According to HSE06 with spin–orbit coupling, holes in magnesium aluminate spinel [Fd-3m] has a 300 K Seebeck coefficient when doped to 1e+18 carriers per cubic centimeter of 812 uV/K, a 300 K Seebeck coefficient when doped to 1e+19 carriers per cubic centimeter of 613 uV/K, a 300 K Seebeck coefficient when doped to 1e+20 carriers per cubic centimeter of 415 uV/K and a 300 K Seebeck coefficient when doped to 1e+21 carriers per cubic centimeter of 219 uV/K. At the r2SCAN with spin–orbit coupling level, electrons in Sc2W3O12 [Pbcn] shows a 300 K Seebeck coefficient when doped to 1e+18 carriers per cubic centimeter of -614 uV/K, a 300 K Seebeck coefficient when doped to 1e+19 carriers per cubic centimeter of -416 uV/K, a 300 K Seebeck coefficient when doped to 1e+20 carriers per cubic centimeter of -221 uV/K and a 300 K Seebeck coefficient when doped to 1e+21 carriers per cubic centimeter of -63 uV/K. At the r2SCAN with spin–orbit coupling level, mobile electrons in monoclinic ordered Sc₀.₂₅Al₀.₇₅N [Cm] shows a 300 K Seebeck coefficient when doped to 1e+18 carriers per cubic centimeter of -357 uV/K, a 300 K Seebeck coefficient when doped to 1e+19 carriers per cubic centimeter of -176 uV/K, a 300 K Seebeck coefficient when doped to 1e+20 carriers per cubic centimeter of -105 uV/K and a 300 K Seebeck coefficient when doped to 1e+21 carriers per cubic centimeter of -75 uV/K. At the r2SCAN with spin–orbit coupling level, holes in rhombohedral YSc(BO₃)₂ [R-3] shows a 300 K Seebeck coefficient when doped to 1e+18 carriers per cubic centimeter of 716 uV/K, a 300 K Seebeck coefficient when doped to 1e+19 carriers per cubic centimeter of 518 uV/K, a 300 K Seebeck coefficient when doped to 1e+20 carriers per cubic centimeter of 323 uV/K and a 300 K Seebeck coefficient when doped to 1e+21 carriers per cubic centimeter of 147 uV/K. According to HSE06 with spin–orbit coupling, mobile electrons in rhombohedral rubidium hexafluorobismuthate (RbBiF₆) [R-3] has a 300 K Seebeck coefficient when doped to 1e+18 carriers per cubic centimeter of -509 uV/K, a 300 K Seebeck coefficient when doped to 1e+19 carriers per cubic centimeter of -313 uV/K, a 300 K Seebeck coefficient when doped to 1e+20 carriers per cubic centimeter of -136 uV/K and a 300 K Seebeck coefficient when doped to 1e+21 carriers per cubic centimeter of -35 uV/K. At the HSE06 with spin–orbit coupling level, mobile electrons in orthorhombic AgZnPS₄ [Pna2₁] shows a 300 K Seebeck coefficient when doped to 1e+18 carriers per cubic centimeter of -574 uV/K, a 300 K Seebeck coefficient when doped to 1e+19 carriers per cubic centimeter of -377 uV/K, a 300 K Seebeck coefficient when doped to 1e+20 carriers per cubic centimeter of -195 uV/K and a 300 K Seebeck coefficient when doped to 1e+21 carriers per cubic centimeter of -67 uV/K. According to r2SCAN with spin–orbit coupling, electrons in SrGeWO6 [P312] has a 300 K Seebeck coefficient when doped to 1e+18 carriers per cubic centimeter of -510 uV/K, a 300 K Seebeck coefficient when doped to 1e+19 carriers per cubic centimeter of -314 uV/K, a 300 K Seebeck coefficient when doped to 1e+20 carriers per cubic centimeter of -140 uV/K and a 300 K Seebeck coefficient when doped to 1e+21 carriers per cubic centimeter of -35 uV/K. At the HSE06 with spin–orbit coupling level, holes in Ba2HfSe2S2 [I4/mmm] shows a 300 K Seebeck coefficient when doped to 1e+18 carriers per cubic centimeter of 472 uV/K, a 300 K Seebeck coefficient when doped to 1e+19 carriers per cubic centimeter of 282 uV/K, a 300 K Seebeck coefficient when doped to 1e+20 carriers per cubic centimeter of 146 uV/K and a 300 K Seebeck coefficient when doped to 1e+21 carriers per cubic centimeter of 70 uV/K. At the r2SCAN with spin–orbit coupling level, holes in orthorhombic Ba₄MgSi₂N₆ [Fddd] shows a 300 K Seebeck coefficient when doped to 1e+18 carriers per cubic centimeter of 712 uV/K, a 300 K Seebeck coefficient when doped to 1e+19 carriers per cubic centimeter of 514 uV/K, a 300 K Seebeck coefficient when doped to 1e+20 carriers per cubic centimeter of 318 uV/K and a 300 K Seebeck coefficient when doped to 1e+21 carriers per cubic centimeter of 128 uV/K. According to HSE06 with spin–orbit coupling, electrons in ZrF4 [P21/c] has a 300 K Seebeck coefficient when doped to 1e+18 carriers per cubic centimeter of -628 uV/K, a 300 K Seebeck coefficient when doped to 1e+19 carriers per cubic centimeter of -430 uV/K, a 300 K Seebeck coefficient when doped to 1e+20 carriers per cubic centimeter of -238 uV/K and a 300 K Seebeck coefficient when doped to 1e+21 carriers per cubic centimeter of -86 uV/K. According to r2SCAN with spin–orbit coupling, holes in tetragonal ordered Mg₀.₅Zn₀.₅Se [I-42d] has a 300 K Seebeck coefficient when doped to 1e+18 carriers per cubic centimeter of 548 uV/K, a 300 K Seebeck coefficient when doped to 1e+19 carriers per cubic centimeter of 351 uV/K, a 300 K Seebeck coefficient when doped to 1e+20 carriers per cubic centimeter of 170 uV/K and a 300 K Seebeck coefficient when doped to 1e+21 carriers per cubic centimeter of 58 uV/K. According to r2SCAN with spin–orbit coupling, mobile electrons in monoclinic YScO₂Se [P2₁/m] has a 300 K Seebeck coefficient when doped to 1e+18 carriers per cubic centimeter of -523 uV/K, a 300 K Seebeck coefficient when doped to 1e+19 carriers per cubic centimeter of -326 uV/K, a 300 K Seebeck coefficient when doped to 1e+20 carriers per cubic centimeter of -148 uV/K and a 300 K Seebeck coefficient when doped to 1e+21 carriers per cubic centimeter of -42 uV/K. At the r2SCAN with spin–orbit coupling level, holes in thenardite (Na2SO4) [Fddd] (remark: The holes are so heavy that they may hop rather than move in bands, which the calculation assumes) shows a 300 K Seebeck coefficient when doped to 1e+18 carriers per cubic centimeter of 780 uV/K, a 300 K Seebeck coefficient when doped to 1e+19 carriers per cubic centimeter of 582 uV/K, a 300 K Seebeck coefficient when doped to 1e+20 carriers per cubic centimeter of 384 uV/K and a 300 K Seebeck coefficient when doped to 1e+21 carriers per cubic centimeter of 185 uV/K. According to r2SCAN with spin–orbit coupling, mobile electrons in monoclinic ThTa₂O₇ [C2/m] has a 300 K Seebeck coefficient when doped to 1e+18 carriers per cubic centimeter of -569 uV/K, a 300 K Seebeck coefficient when doped to 1e+19 carriers per cubic centimeter of -371 uV/K, a 300 K Seebeck coefficient when doped to 1e+20 carriers per cubic centimeter of -177 uV/K and a 300 K Seebeck coefficient when doped to 1e+21 carriers per cubic centimeter of -28 uV/K. According to r2SCAN with spin–orbit coupling, mobile electrons in orthorhombic ScNbCo₂Bi₂ [Pmn2₁] (remark: The undoped crystal's own electrons and holes change the coefficient by 10 μV/K or more up to 10¹⁸ per cm³ at 600 K and up to 10¹⁹ at 900 K, and the second set's often at heavier doping and lower temperature too. Those values hang on the gap, and on giving electrons and holes the same relaxation time. HSE06 gives these bands a gap of 1.01 eV) has a 300 K Seebeck coefficient when doped to 1e+18 carriers per cubic centimeter of -655 uV/K, a 300 K Seebeck coefficient when doped to 1e+19 carriers per cubic centimeter of -457 uV/K, a 300 K Seebeck coefficient when doped to 1e+20 carriers per cubic centimeter of -264 uV/K and a 300 K Seebeck coefficient when doped to 1e+21 carriers per cubic centimeter of -101 uV/K. According to HSE06 with spin–orbit coupling, holes in orthorhombic ordered ZrSe₀.₅S₁.₅ [Pmn2₁] has a 300 K Seebeck coefficient when doped to 1e+18 carriers per cubic centimeter of 474 uV/K, a 300 K Seebeck coefficient when doped to 1e+19 carriers per cubic centimeter of 287 uV/K, a 300 K Seebeck coefficient when doped to 1e+20 carriers per cubic centimeter of 149 uV/K and a 300 K Seebeck coefficient when doped to 1e+21 carriers per cubic centimeter of 45 uV/K. According to r2SCAN with spin–orbit coupling, holes in tetragonal tungsten trioxide (WO₃) [P-42₁m] has a 300 K Seebeck coefficient when doped to 1e+18 carriers per cubic centimeter of 666 uV/K, a 300 K Seebeck coefficient when doped to 1e+19 carriers per cubic centimeter of 468 uV/K, a 300 K Seebeck coefficient when doped to 1e+20 carriers per cubic centimeter of 270 uV/K and a 300 K Seebeck coefficient when doped to 1e+21 carriers per cubic centimeter of 83 uV/K. According to r2SCAN with spin–orbit coupling, mobile electrons in tetragonal KAg₂PS₄ [I-42m] has a 300 K Seebeck coefficient when doped to 1e+18 carriers per cubic centimeter of -323 uV/K, a 300 K Seebeck coefficient when doped to 1e+19 carriers per cubic centimeter of -144 uV/K and a 300 K Seebeck coefficient when doped to 1e+20 carriers per cubic centimeter of -39 uV/K. At the HSE06 with spin–orbit coupling level, mobile electrons in monoclinic ordered In₀.₇₅Ga₀.₂₅N [Cm] shows a 300 K Seebeck coefficient when doped to 1e+18 carriers per cubic centimeter of -205 uV/K and a 300 K Seebeck coefficient when doped to 1e+19 carriers per cubic centimeter of -68 uV/K. At the r2SCAN with spin–orbit coupling level, holes in orthorhombic YbIn₂Se₄ [Cccm] (remark: The undoped crystal's own electrons and holes change the coefficient by 10 μV/K or more up to 10²¹ per cm³ at 300 K, up to 10²¹ at 600 K and up to 10²¹ at 900 K, and the second set's often at heavier doping and lower temperature too. Those values, of which some even have their sign reversed, hang on the overlap, and on giving electrons and holes the same relaxation time. r2SCAN can close a real gap. HSE06 gives these bands a gap of 0.88 eV; The holes are so heavy that they may hop rather than move in bands, which the calculation assumes) shows a 300 K Seebeck coefficient when doped to 1e+18 carriers per cubic centimeter of -98 uV/K, a 300 K Seebeck coefficient when doped to 1e+19 carriers per cubic centimeter of -98 uV/K, a 300 K Seebeck coefficient when doped to 1e+20 carriers per cubic centimeter of -101 uV/K and a 300 K Seebeck coefficient when doped to 1e+21 carriers per cubic centimeter of -124 uV/K. At the r2SCAN with spin–orbit coupling level, mobile electrons in trigonal Nb₃TeI₇ [P3m1] (remark: The undoped crystal's own electrons and holes change the coefficient by 10 μV/K or more up to 10¹⁸ per cm³ at 600 K and up to 10¹⁹ at 900 K, and the second set's often at heavier doping and lower temperature too. Those values hang on the gap, and on giving electrons and holes the same relaxation time. r2SCAN usually makes a gap too narrow. HSE06 gives these bands a gap of 1.08 eV) shows a 300 K Seebeck coefficient when doped to 1e+18 carriers per cubic centimeter of -529 uV/K, a 300 K Seebeck coefficient when doped to 1e+19 carriers per cubic centimeter of -334 uV/K, a 300 K Seebeck coefficient when doped to 1e+20 carriers per cubic centimeter of -166 uV/K and a 300 K Seebeck coefficient when doped to 1e+21 carriers per cubic centimeter of -55 uV/K. At the HSE06 with spin–orbit coupling level, holes in YBiTeO6 [P-31c] shows a 300 K Seebeck coefficient when doped to 1e+18 carriers per cubic centimeter of 418 uV/K, a 300 K Seebeck coefficient when doped to 1e+19 carriers per cubic centimeter of 226 uV/K, a 300 K Seebeck coefficient when doped to 1e+20 carriers per cubic centimeter of 77 uV/K and a 300 K Seebeck coefficient when doped to 1e+21 carriers per cubic centimeter of 44 uV/K. According to r2SCAN with spin–orbit coupling, mobile electrons in monoclinic InGa₂As₃ [Cc] (remark: The undoped crystal's own electrons and holes change the coefficient by 10 μV/K or more up to 10¹⁸ per cm³ at 900 K, and the second set's often at heavier doping and lower temperature too. Those values hang on the gap, and on giving electrons and holes the same relaxation time. r2SCAN usually makes a gap too narrow. HSE06 gives these bands a gap of 0.91 eV) has a 300 K Seebeck coefficient when doped to 1e+18 carriers per cubic centimeter of -117 uV/K and a 300 K Seebeck coefficient when doped to 1e+19 carriers per cubic centimeter of -37 uV/K. According to r2SCAN with spin–orbit coupling, mobile electrons in triclinic In₂O(AsO₄) [P-1] has a 300 K Seebeck coefficient when doped to 1e+18 carriers per cubic centimeter of -491 uV/K, a 300 K Seebeck coefficient when doped to 1e+19 carriers per cubic centimeter of -296 uV/K, a 300 K Seebeck coefficient when doped to 1e+20 carriers per cubic centimeter of -119 uV/K and a 300 K Seebeck coefficient when doped to 1e+21 carriers per cubic centimeter of -27 uV/K. According to HSE06 with spin–orbit coupling, holes in orthorhombic LaBiF₆ [Amm2] has a 300 K Seebeck coefficient when doped to 1e+18 carriers per cubic centimeter of 707 uV/K, a 300 K Seebeck coefficient when doped to 1e+19 carriers per cubic centimeter of 509 uV/K, a 300 K Seebeck coefficient when doped to 1e+20 carriers per cubic centimeter of 313 uV/K and a 300 K Seebeck coefficient when doped to 1e+21 carriers per cubic centimeter of 128 uV/K. At the r2SCAN with spin–orbit coupling level, electrons in chalcopyrite CuAlSe2 [I-42d] shows a 300 K Seebeck coefficient when doped to 1e+18 carriers per cubic centimeter of -257 uV/K, a 300 K Seebeck coefficient when doped to 1e+19 carriers per cubic centimeter of -96 uV/K and a 300 K Seebeck coefficient when doped to 1e+20 carriers per cubic centimeter of -26 uV/K. According to r2SCAN with spin–orbit coupling, electrons in SrZnAs2O7 [P21/c] has a 300 K Seebeck coefficient when doped to 1e+18 carriers per cubic centimeter of -388 uV/K, a 300 K Seebeck coefficient when doped to 1e+19 carriers per cubic centimeter of -199 uV/K and a 300 K Seebeck coefficient when doped to 1e+20 carriers per cubic centimeter of -62 uV/K. According to r2SCAN with spin–orbit coupling, mobile electrons in orthorhombic Ba₂SiN₂ [Cmce] (remark: The undoped crystal's own electrons and holes change the coefficient by 10 μV/K or more up to 10²⁰ per cm³ at 300 K, up to 10²⁰ at 600 K and up to 10²¹ at 900 K, and the second set's often at heavier doping and lower temperature too. Those values hang on the overlap, and on giving electrons and holes the same relaxation time. r2SCAN can close a real gap) has a 300 K Seebeck coefficient when doped to 1e+18 carriers per cubic centimeter of 0 uV/K, a 300 K Seebeck coefficient when doped to 1e+19 carriers per cubic centimeter of -9 uV/K, a 300 K Seebeck coefficient when doped to 1e+20 carriers per cubic centimeter of -76 uV/K and a 300 K Seebeck coefficient when doped to 1e+21 carriers per cubic centimeter of -28 uV/K. At the r2SCAN with spin–orbit coupling level, mobile electrons in orthorhombic SrCuScSeS₂ [Cmcm] (remark: The undoped crystal's own electrons and holes change the coefficient by 10 μV/K or more up to 10¹⁸ per cm³ at 900 K, and the second set's often at heavier doping and lower temperature too. Those values hang on the gap, and on giving electrons and holes the same relaxation time. r2SCAN usually makes a gap too narrow. HSE06 gives these bands a gap of 1.68 eV) shows a 300 K Seebeck coefficient when doped to 1e+18 carriers per cubic centimeter of -501 uV/K, a 300 K Seebeck coefficient when doped to 1e+19 carriers per cubic centimeter of -306 uV/K, a 300 K Seebeck coefficient when doped to 1e+20 carriers per cubic centimeter of -132 uV/K and a 300 K Seebeck coefficient when doped to 1e+21 carriers per cubic centimeter of -41 uV/K. According to r2SCAN with spin–orbit coupling, electrons in SrGe(PO4)2 [C2/m] has a 300 K Seebeck coefficient when doped to 1e+18 carriers per cubic centimeter of -440 uV/K, a 300 K Seebeck coefficient when doped to 1e+19 carriers per cubic centimeter of -248 uV/K, a 300 K Seebeck coefficient when doped to 1e+20 carriers per cubic centimeter of -96 uV/K and a 300 K Seebeck coefficient when doped to 1e+21 carriers per cubic centimeter of -54 uV/K. At the r2SCAN with spin–orbit coupling level, mobile electrons in monoclinic Ag₅ScF₈ [C2] shows a 300 K Seebeck coefficient when doped to 1e+18 carriers per cubic centimeter of -413 uV/K, a 300 K Seebeck coefficient when doped to 1e+19 carriers per cubic centimeter of -222 uV/K and a 300 K Seebeck coefficient when doped to 1e+20 carriers per cubic centimeter of -73 uV/K. At the r2SCAN with spin–orbit coupling level, holes in double perovskite BYNO shows a 300 K Seebeck coefficient when doped to 1e+18 carriers per cubic centimeter of 749 uV/K, a 300 K Seebeck coefficient when doped to 1e+19 carriers per cubic centimeter of 551 uV/K, a 300 K Seebeck coefficient when doped to 1e+20 carriers per cubic centimeter of 354 uV/K and a 300 K Seebeck coefficient when doped to 1e+21 carriers per cubic centimeter of 167 uV/K.